Calculated properties

PBEsol ΔSCF on r²SCAN+rVV10 geometries predicts that a C atom (bonded to H and 2 C; C-C 1.38 to 1.39 Å; one of 2 alike) of intact adsorbed pyridine on clean GaN(10-10) (θ = 1.01 nm⁻²) (remark: its lab check passed, but had no case like this; less sure, as electrons probably drifted into a level that the hole pulls down) has a C 1s core ionization energy (relative to the vacuum level of the surface with no adsorbate, calibrated using one experimental peak) of 291.06 eV.

PBE0-D3(BJ)/SMD//B3LYP-D4 gives the aqueous cleavage of the Si-H bond of Si(OH)-H on an edge of a ten-atom cage cut from silicon and capped with H, as on a (100) face (a cluster model of silicon) by OH⁻ with N(CH3)4⁺ (associative alternative to the most favorable pathway found, 1 M etchant as a preformed complex, 3 added explicit waters) (remark: this method missed its lab check) a free energy of activation ΔG_act (25 °C, max. rise from reactants or any prior minimum) of 58.2 kJ/mol.

HSE06 gives a vacancy–Si defect pair (VN–SiB) in zinc-blende boron nitride (charge +1, spin 1/2, about Cs symmetry, nucleus: B with 4 N at 1.55 to 1.56 Å, 2.47 Å from the atom with the most spin, mean of 2 alike) an e²qQ/h for ¹¹B of -0.15 MHz, a Voronoi spin population of the atom of 0.014 electrons, an atomic s spin population ρs (PAW sphere) of 0.002 electrons and a site-projected net spin of p character (PAW sphere) of 0.009 electrons.

rev-vdW-DF2 gives the band of the torsion of CH3 bonded to C (mixed with the skeletal bend at N bonded to two C and Hf; skeletal bend at Hf bonded to three N and O; one mode per cell) at the reacting site after the step O-H* + Hf(NEtMe)4 → O-Hf(NEtMe)3* + HNEtMe on Ge(100)-(2×1):H,OH (one of each per dimer, OH at the same end of every dimer in a row) (simulation cell of 1.3 nm²) (remark: the product may have lower forms) a wave number (harmonic) of 308 cm-1.

HISS predicts that interstitial H near the interface of SiO2 on the polar faces of 4H-SiC (model 3) (2.0 Å into the amorphous SiO2 from interface 2, the C face, (000-1), of 4H-SiC against SiO2, bonded to 1 C at charge +1, bonded to 1 C at charge -1, Fermi level at the VBM of 4H-SiC, against H2 molecules) (remark: one site in one model; its depth differs with its charge; not checked against measurements) has a ΔHf (q = +1) of -0.89 eV.

r²SCAN predicts that an O atom (bonded to 1 In and 2 Ga; 2.86 Å from the defect) at interstitial H (charge -1; as H on metal; nearest metals Ga at 1.6 Å, Ga at 2.2 Å, Ga at 2.6 Å, In at 2.8 Å and Ga at 3.1 Å) in amorphous In-Ga mixed oxide with a molar In-to-Ga ratio of 1:2 (remark: not checked against measurements; a learned potential made the glass; usually not the lowest form at this charge; without the cell's charged background, about 0.2 eV higher per unit of positive charge; with the core hole its sign may differ) has an initial-state ΔBE(O 1s) vs. the O mean in the defect-free film of -0.09 eV and an initial-state oxygen 1s core-electron binding energy minus that of the same atom without the defect of -0.11 eV.

LAK on r²SCAN geometries predicts that a metal with a share of the trapped electrons at an O vacancy holding one H (charge -1; with two electrons trapped on metals) in amorphous In-Zn mixed oxide with a molar In-to-Zn ratio of 1:3 (remark: such values missed their lab check; a learned potential made the glass; most sites may ionize in a larger cell; some sites aren't minima in HSE06; some sites include a lasting rearrangement of the glass; most sites are probably less stable than at charge +1) has a site-averaged magnitude of the ⁶⁷Zn NMR quadrupolar coupling C_Q (25 such Zn sites) of 27.8 MHz, a smallest absolute ⁶⁷Zn NQCC (C_Q) of 25 sites with Zn in that position of 11.7 MHz, a largest absolute ⁶⁷Zn NQCC (C_Q) of 25 sites with Zn in that position of 45.5 MHz, a ⁶⁷Zn C_Q magnitude std. dev. (1σ, 25 Zn sites) of 10.6 MHz, a ⁶⁷Zn NQCC magnitude abs(C_Q), averaged over the 7 sites where it is bonded to 2 O of 41.4 MHz and a size of the quadrupole coupling C_Q of ⁶⁷Zn, mean over the 3 sites where it's bonded to 2 O and 1 H of 23.7 MHz.

HSE06 on r²SCAN geometries predicts that an In atom (bonded to 6 O and 1 H; to 7 O without the defect; 2.29 Å from the defect) at an O vacancy holding two H (charge 0; as two H on metals; the missing O was bonded to 1 In and 2 Ga; nearest metals Ga at 2.0 Å, Ga at 2.1 Å, In at 2.4 Å, In at 2.9 Å and Ga at 3.6 Å) in amorphous In-Ga mixed oxide with a molar In-to-Ga ratio of 2:1 (remark: such values missed their lab check, which had only other elements; a learned potential made the glass) has a C_Q(¹¹⁵In) of -199 MHz.

ωB97M-V//ωB97X-D3(BJ) predicts that the gas-phase reaction HfCp2Cl2 + Si(NH2)4 → Hf(NHSi(NH2)3)Cp2Cl + HCl (second reactant: a molecular model of an amino group; surface modeled: silicon nitride) (remark: not checked against measurements) has a ΔHr(T = 298 K) of 80.1 kJ/mol, a reaction free energy ΔG at 100 °C and 1 bar of 92.1 kJ/mol, a reaction free energy ΔG at 200 °C and 1 bar of 96.0 kJ/mol, a reaction free energy ΔG at 300 °C and 1 bar of 99.8 kJ/mol and a reaction free energy ΔG at 400 °C and 1 bar of 103.7 kJ/mol.

HSE06 gives C on O's site next to Mg on Hf's site in HfZrO4 [Pc] (polar orthorhombic phase, Hf and Zr in alternate (001) planes, charge -1, spin 1/2, on the O site with 2 Hf and 1 Zr at a mean 2.11 Å, about C1 symmetry, nucleus: O with 2 Hf at 2.06 to 2.38 Å and 2 Zr at 2.14 to 2.18 Å, 2.51 Å from the atom with the most spin) a site-projected net spin of p character (PAW sphere) of 0.025 electrons.

LAK with a full core hole on r²SCAN geometries predicts that an O atom (of a hydroxyl; neighbours Ga at 1.82 Å (which has 4 O), Ga at 1.97 Å (6 O); H at 0.979 Å; 0.98 Å from the defect) at interstitial H (charge +1; as a hydroxyl; nearest metals Ga at 2.3 Å, Ga at 2.4 Å, Ga at 2.5 Å, Ga at 2.5 Å and Ga at 3.1 Å) in amorphous Ga-Zn oxide (Ga:Zn = 5:1) (remark: such values missed their lab check; a learned potential made the glass) has a chemical shift of the O K absorption edge onset vs. the same atom with the defect absent of 1.98 eV and an O K-edge XANES centroid shift (same atom, with defect minus without) of 0.88 eV.

RPBE//rev-vdW-DF2 predicts that the reaction 2 Co(CO)3(NO)(g) + SiHCl3(g) + 3 H2(g) → Co2Si(s) + 6 CO(g) + N2(g) + 3 HCl(g) + 2 H2O(g) (remark: this method missed its lab check, putting depositions too far uphill) has an E_elec(products) − E_elec(reactants) of 1.41 eV, a ΔG_rxn (200 °C, each gas at 1 bar) of -2.69 eV, a ΔG_rxn (300 °C, each gas at 1 bar) of -3.53 eV and a ΔG_rxn (400 °C, each gas at 1 bar) of -4.36 eV.

CCSD(T)//ωB97X-D3(BJ) gives the gas-phase dissociative ionization e⁻ + FeCp(CO) → FeCp⁺ + CO + 2 e⁻ (remark: not checked against measurements; some of this molecule's thresholds have a large triples correction) a thermochemical onset at 0 K of 8.49 eV.

rev-vdW-DF2 predicts that the band of the antisymmetric C-H stretch of CH2 bonded to C and Ir (one mode per cell) at the reacting site after the step ZnEt* → Zn* + Et* (earlier: ZnEt2 dissociates at its bond to Et) on Ir(111) (clean) (simulation cell of 1.0 nm²) (remark: the product may have lower forms) has a mean bond length ⟨r⟩ of the stretching bonds of 1.103 Å.

LAK ΔSCF on r²SCAN geometries predicts that a Zn atom (neighbours O at 1.98, 2.00, 2.17 and 2.18 Å; H at 1.67 Å; nearest metal Zn at 2.64 Å; 1.67 Å from the defect) at an O vacancy with one H 2.6 Å away (charge -1; as H on metal; the missing O was bonded to 3 In and 1 Zn; the metals nearest to the vacant site are In at 1.8 Å, Zn at 2.3 Å, In at 2.3 Å, In at 2.6 Å and Zn at 2.8 Å) in amorphous phase of In-Ga-Zn-O with 2:1:3 cation stoichiometry (remark: not checked against measurements; a learned potential made the glass; it may ionize in a larger cell; metals trap two of the electrons, and in HSE06 such forms are almost never as stable as charge +1; without the cell's charged background, about 0.2 eV higher per unit of positive charge) has a Zn 2p chemical shift in binding energy, referenced to the average of all Zn sites in the defect-free film of -0.13 eV.

ωB97X-D3(BJ) gives the reactant complex of the gas-phase reaction Mo(MeCp)(CO)2(NO) + SiH(OSiH3)3 → MoH(CO)2(NO) + Si(OSiH3)3(cyclo[C(CH3)CHCHCHCH]) (singlet; second reactant: a molecular model of a hydride; surface modeled: silica) a silicon–carbon distance for the bond that the reaction forms of 4.51 Å and a silicon-carbon bond order from Mayer analysis for the bond that the reaction forms of 0.00.

r²SCAN gives ZrAl3 [I4/mmm] (D023 structure, in tension along [100], other stresses relaxed) (remark: past the first instability in r2SCAN) a d_min(Al–Al) at peak stress (neighbor pairs of the unstrained lattice) of 2.81 Å, a length of the longest original Al–Al bond at the stress maximum of 3.24 Å, a shortest interatomic distance d(Zr–Al) at the highest stress for pairs that were neighbours before straining of 2.75 Å and a length of the longest original Zr–Al bond at the stress maximum of 3.30 Å.

r²SCAN gives a Ga atom (with a share of the trapped electrons; neighbours O at 1.89, 1.90 and 1.95 Å; nearest metal Zn at 2.34 Å; 1.94 Å from the defect) at an O vacancy (charge 0; the missing O was bonded to 2 Ga and 1 Zn; nearest metals Zn at 1.5 Å, Ga at 1.9 Å, Ga at 2.4 Å, Ga at 2.9 Å and Zn at 3.2 Å) in amorphous Ga-Zn mixed oxide with a molar Ga-to-Zn ratio of 1:2 (remark: a learned potential made the glass; includes a lasting rearrangement of the glass) a Δns in the atomic sphere relative to the same atom without the defect of 0.12.

r²SCAN+rVV10 gives one Ar atom in HfAl2O5 with an amorphous structure (at one cell's bottleneck, in a ring of 4 Al, 1 Hf and 5 O atoms, centred 0.97 Å from the nearest atom of the undisturbed glass, closest contact Ar to Al 2.41 Å, at the transition state) (remark: a learned potential made the glass; bonds of the glass change; a lower path may be missing) an Ar Bader charge of -0.08 e, a max. glass-atom displacement of 1.87 Å, a glass strain energy of 3.29 eV and a residual strain energy E_strain after removing the gas of 1.31 eV.

r²SCAN predicts that a Zn atom (bonded to 4 O; 2.63 Å from the defect) at an O vacancy with one H 3.5 Å away (charge -1; as H on metal; the missing O was bonded to 1 In and 3 Zn; the metals nearest to the vacant site are In at 1.6 Å, Zn at 1.9 Å, Zn at 2.6 Å, Zn at 2.6 Å and Zn at 3.0 Å) in amorphous In-Zn oxide (In:Zn = 1:5) (remark: not checked against measurements; a learned potential made the glass; metals trap two of the electrons, and in HSE06 such forms are almost never as stable as charge +1; includes a lasting rearrangement of the glass; without the cell's charged background, about 0.2 eV higher per unit of positive charge; with the core hole its sign may differ) has an initial-state ΔBE(Zn 1s) vs. the Zn mean in the defect-free film of 0.34 eV and an initial-state zinc 1s core-electron binding energy minus that of the same atom without the defect of 0.40 eV.

a mean-field microkinetic model on r²SCAN+rVV10//rev-vdW-DF2 (worse than guessing on published processes) gives thermal atomic layer deposition of Mo on Mo(321) from Mo(C6H6)2 and H2, with Mo(C6H6)2 dosed first (doses: 10 Pa for 2 s then 100 Pa for 10 s, with 5 s purges) (remark: this model missed its lab check; every site acts as a step edge in the model; the precursor already loosens a ligand as it lands; the model has no sink for the precursor's carbon, so any that stays limits growth; saturation is unsure, as dense layers rebuild the surface; no growth of Mo, with solid MoC favoured; that may be false, as this functional puts deposition too far uphill) a net areal density of Mo atoms added per cycle at 400 °C of 0.0058 atoms/nm².

PBE0-D3(BJ) on r²SCAN+rVV10 geometries gives the reaction Se-Se + HBr → Se-Br + H-Se of one molecule with one Se-Se bond in GeSe2 with an amorphous structure (at one 2.36 Å bond picked as typical, with the attacked Se bonded to 1 Ge and 1 Se, and the leaving Se to 1 Se and 1 Ge at an angle of 101° to the bond) (remark: a learned potential made the glass) a computed zone-centre energy gap of the cell prior to the molecule's arrival of 2.36 eV, a computed zone-center band gap of the supercell with the intact molecule next to the reaction site of 2.35 eV, a computed transition-state band gap at Γ of 1.98 eV and a computed Eg (supercell, Γ, product state) of 2.34 eV.

PW6B95-D3(BJ)//ωB97X-D3(BJ) predicts that the protonolysis reaction RuO(OH)F3(g) + H2O(g) → RuO(OH)2F2(g) + HF(g) (remark: the same calculation in ωB97M-V missed its lab check on activation energies) has an enthalpic barrier at 298 K from infinitely separated reactants along the singlet reaction path of 9.2 kJ/mol.

r²SCAN on PBEsol geometries gives randomly placed Si atoms on Ca sites in CaSi2 [R-3m] (6.1 per 100 lattice sites, or 18% of the Ca sites) (remark: many defects may have changed form on relaxing; not fully relaxed) an approx. Ca share of PDOS(EF) of 37 % and an approx. Si share of PDOS(EF) of 63 %.

PBEsol predicts that the step edge parallel to [1-210] (vicinal tilt toward (10-10)) between (10-11) terraces of cobalt metal (Co) [P63/mmc, no. 194] ((40-43) vicinal slab, no reconstruction, step height 1 layer, terrace width 17.0 Å, short first interlayer spacing on the terrace, lowest-energy step-edge termination (PBEsol), minimum coordination number 8 at Co, evaluated at the Co site of coordination number 10 within 2.92 Å) has an outward displacement from the bulk position normal to the vicinal surface of 0.03 Å, an average bond length change relative to bulk of 0.0 %, an occupied d-band center relative to the Fermi level of -2.10 eV and an atomic moment μat of 1.66 μ_B.

ωB97M-V/C-PCM//B3LYP-D4 predicts that the aqueous cleavage of the Si-H bond of SiH-H on an edge of a ten-atom cage cut from silicon and capped with H, as on a (100) face (a cluster model of silicon) by OH⁻ with N(CH3)4⁺ (3 further explicit waters, etchant at 1 mol/L, its parts already together, an alternative to the lowest path found, associative path) (remark: this method missed its lab check) has a free energy of activation ΔG_act (25 °C, max. rise from reactants or any prior minimum) of 63.1 kJ/mol.

r²SCAN+rVV10 predicts that a 6-cation-layer (01-11) free-standing slab of La2O3 in the hexagonal P-3m1 phase (indexed on a 3.9 × 3.9 × 6.1 Å cell, 2×1 supercell, 1 × (3 O replaced by 2 N) on each face per 55 Å² cell) (remark: not checked against measurements) has an average bond length d_avg of surface N coordinated to 5 metal atoms of 2.60 Å, a mean net Bader charge of surface N coordinated to 5 metal atoms of -1.75 e, an average bond length d_avg of surface O coordinated to 3 metal atoms of 2.33 Å, a mean net Bader charge of surface O coordinated to 3 metal atoms of -1.36 e, an average bond length d_avg of surface O coordinated to 4 metal atoms of 2.49 Å and a mean net Bader charge of surface O coordinated to 4 metal atoms of -1.40 e.

r²SCAN-D4//ωB97X-D3(BJ) predicts that the gas-phase ion-pair formation e⁻ + Sn(tBu)(NMe2)3 → Sn(tBu)(NMe2)2⁻ + NMe2⁺ (rearranged) + e⁻ (remark: not checked against measurements) has a thermochemical onset at 0 K of 6.14 eV.

r²SCAN+rVV10 with HSE06 band edges predicts that the P interstitial (P(i)) in Al2SbAs [P-4m2, no. 115] (ordered phase of the alloy, optimal growth conditions for incorporation, P chemical potential -0.98 eV relative to its elemental reference) (remark: a lower state may be missing; an unsure finite-size correction; not checked against measurements) has a formation energy in the +3 charge state with the Fermi level at the valence band maximum of 2.84 eV.

r²SCAN+rVV10 predicts that the reaction O-H* + Sn(iPr)(NMe2)3 → O-Sn(iPr)(NMe2)2* + HNMe2 (first ligand exchange) on hydroxylated α-Al2O3(0001), with 15.3 bridging OH per nm² (simulation cell of area 1.37 nm²) has a computed E_LUMO − E_HOMO of the thin slab before the step (surface states counted) of 4.96 eV and a computed final-state band gap Eg of the thin slab (with surface states, without any gas-phase product) of 4.14 eV.

HSE06 on r²SCAN geometries predicts that a Zn atom (bonded to 4 O; 2.43 Å from the defect) at interstitial H (charge -1; as a hydroxyl; nearest metals Zn at 2.4 Å, Zn at 2.6 Å, Zn at 2.7 Å, Zn at 2.7 Å and Zn at 2.7 Å) in amorphous Ga-Zn mixed oxide with a molar Ga-to-Zn ratio of 1:5 (remark: such values missed their lab check; a learned potential made the glass; metals trap two of the electrons, and in HSE06 such forms are almost never as stable as charge +1; includes a lasting rearrangement of the glass) has a ⁶⁷Zn C_Q of -19.6 MHz.

r²SCAN+rVV10 gives the reaction La-O + HCl → La-Cl + H-O of one molecule with one La-O bond in LaAlO3 with an amorphous structure (site picked for a low product: 2.6 Å bond, attacked La coordinated by 7 O, leaving O coordinated by 4 La at 97°, 113°, 126° to the bond) (remark: this method missed its lab check on reaction energies; a learned potential made the glass; other bonds change too; the search is unsure in glasses with a metal; the molecule falls apart with no barrier) a reaction free energy (25 °C, 1 bar of each gas) of -0.98 eV, a reaction free energy (400 °C, 1 bar of each gas) of -0.39 eV and a reaction free energy (900 °C, 1 bar of each gas) of 0.38 eV.